DFT results

PBE predicts that monoclinic BaSnP2O8 (C2/m) ([010] axis strained uniaxially by -1.5%) has a strain energy per atom of 1.559 meV/atom and a uniaxial stress σ (positive in tension) of -2.170 GPa.
PBEsol predicts that rhombohedral Ge3Si3N8 (R3) ((0001) plane strained biaxially by -3.6%) (remark: doubtful) has a strain energy per atom of 46.20 meV/atom.
PBEsol gives GeSi2O6 (C2) (-4.5% biaxial strain in the (001) plane) a strain energy per atom of 14.16 meV/atom and an average in-plane normal stress (+ tensile, − compressive) of -4.037 GPa.
PET-MAD-S 1.6 (machine-learned potential) gives Ti3AlC2 (P63/mmc) (-1% biaxial strain in the (0001) plane) a strain energy per atom of 2.831 meV/atom and an average in-plane normal stress (+ tensile, − compressive) of -3.565 GPa.
r²SCAN predicts that half-Heusler TiPtGe (F-43m) (+0.5% biaxial strain in the (111) plane) has a strain energy per atom of 0.847 meV/atom and an average in-plane normal stress (+ tensile, − compressive) of 1.541 GPa.
r²SCAN predicts that rhombohedral AuInO2 (R-3m) ([11-20] axis strained uniaxially by -3%) has a strain energy per atom of 6.144 meV/atom and a uniaxial stress σ (positive in tension) of -4.302 GPa.
PBEsol predicts that orthorhombic Cd4HgSe2Te3 (Imm2) ((100) biaxial strain, ε_∥ = +1%, ε_⊥ = 0) has a strain energy per atom of 1.640 meV/atom and an average in-plane normal stress (+ tensile, − compressive) of 0.972 GPa.
r²SCAN predicts that rhombohedral NaNbO3 (sodium niobate) (R3m) ((0001) plane strained biaxially by +1.6%) has a strain energy per atom of 5.224 meV/atom and an average in-plane normal stress (+ tensile, − compressive) of 4.294 GPa.